First-principles data

formula; symmetry; theory; result
Ca2LaZn4Si4; No. 71; r2SCAN; "quadrupole coupling size (La) 14.0 MHz; highest NQR line (La) 2.79 MHz"
K6Na2MnW6O24·12H2O; No. 166; r2SCAN+U; magnetisation 0.039 T
Ir4SiP; No. 123; r2SCAN; "nearest neighbours (Ir–P) 2.40 Å; nearest neighbours (Ir–Si) 2.43 Å"
Na5Li3Cl8; R-3m; HSE06; "calculated least direct gap 6.85 eV; calculated band gap with spin-orbit coupling 6.80 eV"